MgCuInSn [P3m1, #156] | r2SCAN meta-GGA | ab-plane electron-phonon resistivity at room temperature 14.02 μΩ-cm | ρ<sub>c</sub> (phonon-limited, 300 K) 15.85 μΩ-cm | λ 0.384 | electron mean free path λ (300 K) 12.59 nm
Sc<sub>2</sub>SiTe [R3m, #160], at the lattice parameters of Sc<sub>2</sub>GeTe | r2SCAN meta-GGA (remark: doubtful) | ab-plane electron-phonon resistivity at room temperature 39.45 μΩ-cm | ρ<sub>c</sub> (phonon-limited, 300 K) 36.40 μΩ-cm | λ 0.123 | electron mean free path λ (300 K) 17.20 nm
BaPdAg<sub>2</sub> [R-3m, #166] | r2SCAN meta-GGA (remark: doubtful) | ab-plane electron-phonon resistivity at room temperature 18.20 μΩ-cm | ρ<sub>c</sub> (phonon-limited, 300 K) 82.21 μΩ-cm | λ 0.491 | electron mean free path λ (300 K) 7.101 nm
Pd<sub>2</sub>InGa [P4/mmm, #123] | r2SCAN meta-GGA | ab-plane electron-phonon resistivity at room temperature 16.03 μΩ-cm | ρ<sub>c</sub> (phonon-limited, 300 K) 17.58 μΩ-cm | λ 0.679 | electron mean free path λ (300 K) 5.981 nm
Ti3MgN2 [P63/mmc] | r2SCAN meta-GGA | ab-plane electron-phonon resistivity at room temperature 47.69 μΩ-cm | ρ<sub>c</sub> (phonon-limited, 300 K) 46.87 μΩ-cm | λ 0.202 | electron mean free path λ (300 K) 6.461 nm
Ge<sub>5</sub>C [P3m1, #156] | r2SCAN meta-GGA (remark: doubtful) | ab-plane electron-phonon resistivity at room temperature 46.64 μΩ-cm | ρ<sub>c</sub> (phonon-limited, 300 K) 367.8 μΩ-cm | λ 0.144 | electron mean free path λ (300 K) 20.62 nm
V<sub>2</sub>WTi<sub>2</sub> [R-3m, #166] | r2SCAN meta-GGA | ab-plane electron-phonon resistivity at room temperature 47.89 μΩ-cm | ρ<sub>c</sub> (phonon-limited, 300 K) 79.28 μΩ-cm | λ 1.048 | electron mean free path λ (300 K) 1.671 nm
Pd3Se2 [R32] | r2SCAN meta-GGA | ab-plane electron-phonon resistivity at room temperature 26.28 μΩ-cm | ρ<sub>c</sub> (phonon-limited, 300 K) 25.72 μΩ-cm | λ 0.255 | electron mean free path λ (300 K) 8.984 nm
BaAl<sub>2</sub>Si<sub>2</sub> [P-3m1, #164] | DFT (PBEsol) (remark: doubtful) | ab-plane electron-phonon resistivity at room temperature 47.66 μΩ-cm | ρ<sub>c</sub> (phonon-limited, 300 K) 139.2 μΩ-cm | λ 0.258 | electron mean free path λ (300 K) 9.119 nm
Ti4AsInN2 [P-6m2, No. 187], on the lattice of Ti4AuInN2 | DFT (PBEsol) | ab-plane electron-phonon resistivity at room temperature 66.98 μΩ-cm | ρ<sub>c</sub> (phonon-limited, 300 K) 50.10 μΩ-cm | λ 0.477 | electron mean free path λ (300 K) 3.922 nm
MoIrNiZn [I-4m2, #119] | r2SCAN meta-GGA | ab-plane electron-phonon resistivity at room temperature 24.61 μΩ-cm | ρ<sub>c</sub> (phonon-limited, 300 K) 55.71 μΩ-cm | λ 0.377 | electron mean free path λ (300 K) 4.204 nm
TiNbCN [R-3m] | r2SCAN meta-GGA | ab-plane electron-phonon resistivity at room temperature 25.00 μΩ-cm | ρ<sub>c</sub> (phonon-limited, 300 K) 57.24 μΩ-cm | λ 0.780 | electron mean free path λ (300 K) 4.089 nm
YTe [P4/nmm, #129] | r2SCAN meta-GGA | ab-plane electron-phonon resistivity at room temperature 38.53 μΩ-cm | ρ<sub>c</sub> (phonon-limited, 300 K) 134.9 μΩ-cm | λ 0.703 | electron mean free path λ (300 K) 4.183 nm
NbW<sub>3</sub>CN<sub>3</sub> [P3m1, #156] | r2SCAN meta-GGA | ab-plane electron-phonon resistivity at room temperature 51.11 μΩ-cm | ρ<sub>c</sub> (phonon-limited, 300 K) 45.96 μΩ-cm | λ 1.244 | electron mean free path λ (300 K) 2.885 nm
WV3C4 [P-6m2], on the lattice of WMo3C4 | DFT (PBEsol) (remark: doubtful) | ab-plane electron-phonon resistivity at room temperature 78.31 μΩ-cm | ρ<sub>c</sub> (phonon-limited, 300 K) 97.47 μΩ-cm | λ 1.411 | electron mean free path λ (300 K) 1.003 nm
ZnAg5 [P4/mmm] | r2SCAN meta-GGA | ab-plane electron-phonon resistivity at room temperature 3.392 μΩ-cm | ρ<sub>c</sub> (phonon-limited, 300 K) 3.233 μΩ-cm | λ 0.219 | electron mean free path λ (300 K) 29.40 nm
PdCuSb2 [P-3m1] | r2SCAN meta-GGA | ab-plane electron-phonon resistivity at room temperature 11.76 μΩ-cm | ρ<sub>c</sub> (phonon-limited, 300 K) 16.67 μΩ-cm | λ 0.478 | electron mean free path λ (300 K) 8.880 nm
Pt<sub>2</sub>Cu<sub>3</sub>Al<sub>3</sub> [P-62m, #189] | r2SCAN meta-GGA | ab-plane electron-phonon resistivity at room temperature 11.16 μΩ-cm | ρ<sub>c</sub> (phonon-limited, 300 K) 13.55 μΩ-cm | λ 0.324 | electron mean free path λ (300 K) 13.18 nm
Y<sub>2</sub>SiSe [R-3m, #166], at the lattice parameters of Sc<sub>2</sub>SiSe | DFT (PBEsol) | ab-plane electron-phonon resistivity at room temperature 24.10 μΩ-cm | ρ<sub>c</sub> (phonon-limited, 300 K) 41.24 μΩ-cm | λ 0.244 | electron mean free path λ (300 K) 13.14 nm
Y<sub>4</sub>P<sub>3</sub>Se [I4/mmm, #139] | r2SCAN meta-GGA | ab-plane electron-phonon resistivity at room temperature 15.60 μΩ-cm | ρ<sub>c</sub> (phonon-limited, 300 K) 17.60 μΩ-cm | λ 0.184 | electron mean free path λ (300 K) 16.49 nm
Hf<sub>4</sub>NiGa [I422, #97] | DFT (PBEsol) (remark: doubtful) | ab-plane electron-phonon resistivity at room temperature 209.8 μΩ-cm | ρ<sub>c</sub> (phonon-limited, 300 K) 65.70 μΩ-cm | λ 1.062 | electron mean free path λ (300 K) 1.458 nm
RhNi2AgAl4 [P4/mmm] | r2SCAN meta-GGA | ab-plane electron-phonon resistivity at room temperature 12.03 μΩ-cm | ρ<sub>c</sub> (phonon-limited, 300 K) 13.18 μΩ-cm | λ 0.491 | electron mean free path λ (300 K) 10.15 nm
CdTi<sub>2</sub>Mo [P4/mmm, #123], at the lattice parameters of MgTi<sub>2</sub>Mo | DFT (PBEsol) | ab-plane electron-phonon resistivity at room temperature 45.92 μΩ-cm | ρ<sub>c</sub> (phonon-limited, 300 K) 41.61 μΩ-cm | λ 0.771 | electron mean free path λ (300 K) 2.826 nm
Sc<sub>4</sub>Al<sub>2</sub>CN [P-3m1, #164] | r2SCAN meta-GGA | ab-plane electron-phonon resistivity at room temperature 57.98 μΩ-cm | ρ<sub>c</sub> (phonon-limited, 300 K) 2088 μΩ-cm | λ 1.032 | electron mean free path λ (300 K) 2.118 nm
TaIrGe [P-6m2, #187] | DFT (PBEsol) | ab-plane electron-phonon resistivity at room temperature 18.81 μΩ-cm | ρ<sub>c</sub> (phonon-limited, 300 K) 21.23 μΩ-cm | λ 0.255 | electron mean free path λ (300 K) 12.24 nm
AgZn<sub>3</sub> [I4/mmm, #139] | DFT (PBEsol) | ab-plane electron-phonon resistivity at room temperature 6.442 μΩ-cm | ρ<sub>c</sub> (phonon-limited, 300 K) 8.710 μΩ-cm | λ 0.392 | electron mean free path λ (300 K) 14.42 nm; vs lab value: Ag0.25Zn0.75 (alloy, P63/mmc): electron–phonon coupling constant 0.312
AuInSn [P4<sub>2</sub>/mmc, #131] | r2SCAN meta-GGA | ab-plane electron-phonon resistivity at room temperature 13.09 μΩ-cm | ρ<sub>c</sub> (phonon-limited, 300 K) 14.54 μΩ-cm | λ 0.497 | electron mean free path λ (300 K) 10.22 nm
TiAl3-type Pd<sub>3</sub>In | r2SCAN meta-GGA | ab-plane electron-phonon resistivity at room temperature 4.852 μΩ-cm | ρ<sub>c</sub> (phonon-limited, 300 K) 3.643 μΩ-cm | λ 0.133 | electron mean free path λ (300 K) 26.67 nm
Cu<sub>2</sub>GaAl<sub>3</sub> [P-4m2, #115] | r2SCAN meta-GGA | ab-plane electron-phonon resistivity at room temperature 4.663 μΩ-cm | ρ<sub>c</sub> (phonon-limited, 300 K) 4.974 μΩ-cm | λ 0.302 | electron mean free path λ (300 K) 21.05 nm
Ti<sub>4</sub>InN<sub>2</sub>S [P-6m2, #187] | r2SCAN meta-GGA | ab-plane electron-phonon resistivity at room temperature 27.67 μΩ-cm | ρ<sub>c</sub> (phonon-limited, 300 K) 56.10 μΩ-cm | λ 0.427 | electron mean free path λ (300 K) 4.792 nm
RuRh2 [I4/mmm] | DFT (PBEsol) | ab-plane electron-phonon resistivity at room temperature 5.955 μΩ-cm | ρ<sub>c</sub> (phonon-limited, 300 K) 8.962 μΩ-cm | λ 0.396 | electron mean free path λ (300 K) 7.889 nm
SrMgPt2Sn [I-4m2] | r2SCAN meta-GGA | ab-plane electron-phonon resistivity at room temperature 13.09 μΩ-cm | ρ<sub>c</sub> (phonon-limited, 300 K) 17.84 μΩ-cm | λ 0.344 | electron mean free path λ (300 K) 10.12 nm